Simulation summary

Calculations on the (11-20) surface of RbKZn2P2 in P-3m1 (10.1 Å film) with r2SCAN+rVV10 yield an E_surf of 0.65 J/m^2.
With DFT (LDA), we obtain for neutral cadmium on the tellurium site (Cd(Te)) (site 6 of 6) in ordered Cd₀.₅Hg₀.₅Te in No. 156 (36-atom cell, μi = μi(pure element)) (remark: doubtful: it includes the strain energy of another functional's geometry) a defect formation enthalpy ΔHf of 1.93 eV.
Calculations on Ir2PdSn4 in R-3m with DFT (r2SCAN) yield a lattice constant a of 4.205 Å and a unit-cell parameter c of 28.25 Å.
Calculations on KHfBr2Cl in Cmcm with DFT (PBEsol) (remark: doubtful: the cell and its end members may not have kept one structure) yield an alloy formation enthalpy from the P63/mmc parent compounds KHfCl₃ and KHfBr₃ of -2.447 meV atom⁻¹.
Calculations on germanium incorporated on the indium sublattice (Ge(In)) (site 2 of 2) in ordered In₀.₇₅Al₀.₂₅As₀.₅Sb₀.₅ in No. 38 (1 in every 12 substituted) with PET-OMat-S (machine-learned potential) yield a substitutional energy of 0.67 eV.
With r2SCAN+D4, we obtain for the (101̄0) surface of CaAg₂In in No. 194 (12.3 Å thick layer) a computed energy gap of 0.00 eV.
Calculations on a (110)-cut slab of MgTiCuIn (around 11 Å in thickness) with PBEsol+DMFT yield a largest long-lived d-shell local moment in the paramagnetic state of 0.621 Bohr magnetons, a maximum instantaneous local moment of a d shell of 1.799 Bohr magnetons and a quasiparticle mass renormalization of 1.417.
With DFT (PBEsol), we obtain for a neutral Au-on-Pd antisite (4-fold site) in La2Pd3AuP4 in P-4m2 (40-atom cell, from the pure elements) a defect formation enthalpy ΔHf of 0.92 eV.
With hybrid DFT (HSE06), we obtain for a neutral gold vacancy (V(Au)) (14-fold site) in SrAu₁₀Zn₂ in No. 2 (26-atom cell, μi = μi(pure element)) (remark: doubtful: it includes the strain energy of another functional's geometry) a defect formation enthalpy ΔHf of 0.47 eV.
Calculations on Sr₂PdAg in No. 123 with v2-sregTM yield a near-Fermi-level density of states (DOS, window half-width ≈ 0.4 eV) of 0.498 states/eV per atom.
Calculations on cadmium incorporated on the aluminum sublattice (Cd(Al)) (site 2 of 3) in Al₃P₂As in No. 36 (1 in every 36 substituted) with hybrid DFT (HSE06) yield a computed largest eigenvalue gap in the neighborhood of the Fermi level of 2.149 eV and a computed ε(lowest unoccupied) − ε(highest occupied) of 0.000 eV.
With DFT (PBEsol), we obtain for a neutral oxygen vacancy (V(O)) (site 1 of 4) in LiSb₃O₈ in No. 14 (48-atom cell, μi = μi(pure element)) a defect formation enthalpy ΔHf of 3.08 eV.
Calculations on platinum incorporated on the silicon sublattice (Pt(Si)) in Hf₃Si₂ in No. 127 (1 in every 12 substituted) with vdW-DF-cx (remark: doubtful: it includes the strain energy of another functional's geometry) yield a substitutional energy of 0.47 eV.
With HSEsol, we obtain for the (101̄0) surface of AuCu₅ in No. 189 (15.6 Å thick layer) (remark: doubtful: it includes the strain energy of another functional's geometry) an E_surf of 1.55 J/m^2.
With AM05, we obtain for YZnGe in No. 194 a near-Fermi-level density of states (DOS, window half-width ≈ 0.4 eV) of 0.254 states/eV per atom.
With optPBE-vdW, we obtain for the (010) surface of Ga2SSe2 in Cm (9.4 Å film) an electron affinity of 4.10 eV.
With LAK, we obtain for pyrochlore Ca₂Ta₂O₇ a computed largest eigenvalue gap in the neighborhood of the Fermi level of 2.900 eV and a computed ε(lowest unoccupied) − ε(highest occupied) of 2.900 eV.
Calculations on the (110) surface of chalcopyrite ZnSnN₂ in No. 122 (10.0 Å thick layer) with DFT (PBEsol) yield an ionization energy of 5.44 eV.
With PBEsol+DMFT, we obtain for a (110)-cut slab of HfIrSn (ca. 9 Å thick, outermost iridium exchanged for cobalt) a largest long-lived d-shell local moment in the paramagnetic state of 0.247 Bohr magnetons, a maximum instantaneous local moment of a d shell of 1.412 Bohr magnetons and a quasiparticle mass renormalization of 1.167.
Calculations on Fe₃GaSi₂ in No. 191 with WC yield a near-Fermi-level density of states (DOS, window half-width ≈ 0.4 eV) of 0.614 states/eV per atom, a spin polarization P close to the Fermi level of -52.05 % and a maximum site-projected spin moment of 1.419 Bohr magnetons.
Calculations on the (100) surface of CoPS in Pmn21 (13.4 Å film) with DFT (LDA) yield a work function of 5.10 eV.
With DFT (r2SCAN), we obtain for a neutral scandium vacancy (V(Sc)) in Sc₃Ir₂In₃ in No. 189 (cell size N_atoms = 24) a near-Fermi-level density of states (DOS, window half-width ≈ 0.4 eV) of 0.637 states/eV per atom.
Calculations on Co₃Ga₂Ge₂ in No. 71 with DFT (PBEsol) yield a formation energy per atom of -0.27 eV atom⁻¹.
With MACE-MPA-0 (machine-learned potential), we obtain for Nb substituting for Ta in Ta3W5 in Im-3m (1 in 12) a substitutional energy of 0.15 eV.